Simulation summary

formula, symmetry, system, method, remark, "activation energy for interstitial diffusion at equilibrium under V-rich conditions, referenced to the most stable site [eV]", "activation energy for interstitial diffusion at equilibrium under N-rich conditions, referenced to the most stable site [eV]"
hexagonal vanadium nitride, #187, "solute Na atoms, rich limits from the elemental reference phases or the onset of spontaneous vacancy formation, neglecting secondary compound phases", RPBE on r2SCAN geometries, not checked against measurements; a structure wasn't relaxed in its final electronic state; this route is in doubt, 6.87, 8.82